SiF4* → SiF3* + F* on Si-terminated IrSi(011) (b < a < c) with 15.3 Si nm⁻² preadsorbed, periodic surface cell of 1.57 square nanometres by rev-vdW-DF2 (remark: not checked against measurements; the surface itself rearranges; the layer is metastable) -> reaction energy (each species adsorbed separately) -1.27 eV
the reaction NiCl* → Ni* + Cl* on Al-terminated Ni2Al3(10-11) by optB88-vdW//rev-vdW-DF2 (remark: this method puts whole depositions too far uphill) -> reaction energy (each species adsorbed separately) 0.11 eV
the reaction HCl* → Cl* + H* on Si-terminated PtSi(011) (axes b < a < c) precovered with 10.1 Si per nm², 1.58 nm² cell by rev-vdW-DF2 (remark: not checked against measurements) -> reaction energy (each species adsorbed separately) -1.57 eV
otherwise clean Si0.5Ge0.5(001)-2×1, strained to the lattice of Si (−2.0%), reaction CH2* → CH* + H* (decomposition of an adsorbed fragment; the group's H moves to a surface Si atom that is two bonds from its site) bridging the two atoms of one dimer (Si and Si), 2.36 nm² cell by HSE06-D3(BJ)//r2SCAN+rVV10 (remark: not checked against measurements; one random arrangement of the alloy) -> reaction energy 0.61 eV, reaction energy (to the product, at the best site found) 0.55 eV
Si(100)-2×1 saturated with coadsorbed OH and H (one pair per dimer, all OH on one side of the row), reaction O-H* + O-AlMe(OiPr)* → (O)2Al(OiPr)* + CH4 (later ligand exchange; following O-H* + AlMe2(OiPr) → O-AlMe(OiPr)* + CH4; the grafted Al is bonded to one O and one OH of the surface), computational cell spanning 1.18 nm^2 by HSE06-D3(BJ)//r2SCAN+rVV10 with a CCSD(T) cluster correction (remark: not checked against measurements) -> reaction energy (to the separated products) -0.37 eV, reaction energy (to the adsorbed products, before desorption) -0.51 eV, desorption energy of the gaseous product 0.14 eV
CHC(O)CHCC(ads) → CHCCHCC(ads) + O(ads) on RuAl(110) with mixed Al/Ru termination by optB88-vdW//rev-vdW-DF2 (remark: not checked against measurements) -> reaction energy (each species adsorbed separately) -0.96 eV
the reaction MoBr* + H* → Mo* + HBr* on Si-terminated hexagonal MoSi2(10-11) by RPBE//rev-vdW-DF2 (remark: this method puts whole depositions too far uphill) -> reaction energy (each species adsorbed separately) 2.28 eV
reaction HfH(NH2)(Cp)* → HfH(NH2)* + (Cp)* on Hf/N-terminated HfN(100) by optB88-vdW//rev-vdW-DF2 (remark: this method puts whole depositions too far uphill) -> reaction energy (each species adsorbed separately) 0.80 eV
SiI3CH3* decomposition to CH3* and SiI3* over the Si-terminated (210) facet of HfSi (lattice parameters ordered b < c < a) by rev-vdW-DF2 (remark: not checked against measurements; an adsorbate has partly split) -> reaction energy (each species adsorbed separately) 0.14 eV
reaction Ta((CH3)3CN)(N(CH3)2)2* → Ta((CH3)3CN)(N(CH3)2)* + N(CH3)2* on N-terminated ε-TaN(10-11) by rev-vdW-DF2 (remark: this method puts whole depositions too far uphill) -> reaction energy (each species adsorbed separately) -0.06 eV
OSG (SiCOH) with a Si-CH2-Si to Si-O-Si ratio of 1:3 (Si32C16O48H32 cell), reaction Si-C + CH3OH → Si-OCH3 + H-C of one molecule with one Si-C bond, minimum over the sampled bonds of this type by r2SCAN on r2SCAN+rVV10 geometries (remark: the same calculation in r2SCAN+rVV10 missed its lab check on reaction energies; the glass is a bond-switching model) -> reaction energy (from the free gas and the empty glass, negative if favourable) -1.00 eV
H abstraction from CH3OH* forming CH3O* and H* on Mo(321) functionalized with 1.8 acac per nm², 1.67 nm² cell, acac: acetylacetonate by r2SCAN+rVV10//rev-vdW-DF2 (remark: not checked against measurements; the layer has a lower arrangement that the search missed) -> reaction energy (each species adsorbed separately) -2.06 eV
otherwise H-covered GaN(000-1), reaction SiH3* + H* → SiH4(g) (recombinative desorption) at two neighbouring top atoms (N-SiH3 and N-H), H on three top atoms in four, 1.05 nm² cell by RPBE//r2SCAN+rVV10 (remark: not checked against measurements) -> reaction energy (to the separated products) 4.46 eV
the reaction Ni(CH2CHCH2)(Cp)* → Ni(CH2CHCH2)* + (Cp)* on Ni/Si-terminated NiSi(010) (axes b < a < c) by r2SCAN+rVV10//rev-vdW-DF2 (remark: this method puts whole depositions too far uphill) -> reaction energy (each species adsorbed separately) -1.99 eV
Al(CH3)2(ads) → Al(CH3)(ads) + CH3(ads) on NiAl(100) with Al termination by rev-vdW-DF2 (remark: this method puts whole depositions too far uphill) -> reaction energy (each species adsorbed separately) -0.82 eV
the reaction Al(CH3CH(CH2)CH3)(dmap)* → Al(dmap)* + CH3CH(CH2)CH3* on Al/Cu-terminated η2-CuAl(001) (axes b < c < a), dmap: 1-dimethylamino-2-propoxide by RPBE//rev-vdW-DF2 (remark: this method puts whole depositions too far uphill) -> reaction energy (each species adsorbed separately) -0.21 eV
β-Si3N4(0001) with 6.0 NH2 and 6.0 NH per nm², etch step (*N)2HfF2 + HF(g) + H2O(g) → (*N)HfF3 + *NH + H2O(g) (HF breaking the Hf-N back bond, with H2O as the proton's relay; once the site has reacted with 1 HF; Hf in place of the reacting Si atom; the site also has a dative bond to *NH; the site also has a dative bond to *NH2), 1.50 nm² cell by RPBE//r2SCAN+rVV10 (remark: not checked against measurements; other bonds change too) -> reaction energy (from the separated reactants to the separated products, at the best site found) -1.31 eV
hydrogenated amorphous silicon, with 10% H (modelled as H12Si108), reaction Si-H + NH3 → Si-NH2 + H2 of one molecule with one Si-H bond, at one 1.51 Å bond picked for a low product, with the attacked Si bonded to 1 H and 3 Si, and the leaving H to 1 Si by rev-vdW-DF2 on r2SCAN+rVV10 geometries (remark: the same calculation in r2SCAN+rVV10 missed its lab check on reaction energies; a learned potential made the glass; some cells of the glass have a lower form) -> reaction energy (from the free gas and the empty glass, with the by-product removed to the gas, negative if favourable) -0.49 eV
the reaction SiCl2I* → SiClI* + Cl* on Si/Ti-terminated Ti5Si3(0001) by r2SCAN+rVV10//rev-vdW-DF2 (remark: not checked against measurements; run without spin, with rev-vdW-DF2's change with spin added; the program warned about an electronic state) -> reaction energy (each species adsorbed separately) -1.48 eV
the reaction Rh(CH3C(O)CHC(CH2)O)(CO)2* → Rh(CO)2* + CH3C(O)CHC(CH2)O* on Rh(100) by rev-vdW-DF2 (remark: this method puts whole depositions too far uphill) -> reaction energy (each species adsorbed separately) -0.14 eV
bare bixbyite-type Y2O3(111), ligand transfer O* + CF4 → O-CF3* + F*, which hands F to a top Y atom (originally bonded to 5 O), in-plane supercell area: 1.94 nm2 by RPBE//r2SCAN+rVV10 (remark: not checked against measurements; the ligand ends on another atom) -> reaction energy (from the separated reactants to the product) -2.52 eV
4H-SiC(0001) slab whose top-layer Si atoms are each capped with a single H, etch step (*C)3Si• + Cl2(g) → (*C)3SiCl + Cl(g) (the dangling bond taking Cl from Cl2), lateral cell size: 0.98 nm² by HSE06-D3(BJ)//r2SCAN+rVV10 (remark: not checked against measurements; its electronic state is in doubt; on the hexagonally stacked one of this polytype's two terraces; without the halogen atom's spin-orbit coupling) -> reaction energy (from the separated reactants to the adsorbed products, before desorption) -2.58 eV
the reaction Ti(CH3CH(CH3)O)3* → Ti(CH3CH(CH3)O)2* + CH3CH(CH3)O* on Si/Ti-terminated C54-TiSi2(131) (axes a < b < c) by RPBE//rev-vdW-DF2 (remark: this method puts whole depositions too far uphill) -> reaction energy (each species adsorbed separately) 0.24 eV
α-cristobalite SiO2(101) at a hydroxyl coverage of 4.9 nm⁻² (one OH per silanol Si), reaction O-AlCl2* + N2H4 → O-AlCl(NHNH2)* + HCl (co-reactant's ligand exchange; following O-H* + AlCl3 → O-AlCl2* + HCl; the grafted Al is bonded to one O and one OH of the surface), computational cell spanning 1.63 nm^2 by r2SCAN+rVV10 (remark: not checked against measurements) -> reaction energy (from the separated reactants to the separated products) 0.63 eV, reaction energy (from the separated reactants to the separated products, at the best site found) 0.55 eV